First-principles data

Q: What does r²SCAN give for a slab cut parallel to the (010) plane of Ga₂AlP₃ (approximately 12 Å thick, {110} in cubic notation, with antimony replacing the outermost phosphorus)?
A: The ionization energy is 4.62 eV.

Task: estimate the GGA-PBE result for vacancy-ordered double perovskite K₂PtBr₆(1 1 1) surface (Fm3̄m) (12.2 Å slab).
Answer: ionization energy 6.27 eV

In experiments on the (110) surface of GaAs (F-43m), the ionisation energy is 5.49 eV ((110) face, photothreshold).
Q: What does GGA-PBEsol give for GaAs(1 1 0) surface (8.0 Å slab)?
A: The ionization energy is 4.99 eV.

Q: What does r²SCAN give for zinc-blende Si₀.₅Ge₀.₅(1 1 0) surface (17.8 Å thick hydrogen-passivated film)?
A: The ionization energy is 4.53 eV.

Q: What does r²SCAN give for a 2D sheet of HfZrSeS₃O₂ (-2% in-plane biaxial strain) (remark: doubtful)?
A: The ionization energy is 5.32 eV.

Q: What does PBE+D3(BJ) give for a 2D sheet of 1T-PtSe₂ (P3̄m1) (1L)?
A: The ionization energy is 5.65 eV.

Q: What does PBE+U give for chalcopyrite CuGaSe₂(1 1 0) surface (8.0 Å slab)?
A: The ionization energy is 5.73 eV.

Q: What does r²SCAN give for a sheet of WS2?
A: The ionization energy is 5.88 eV.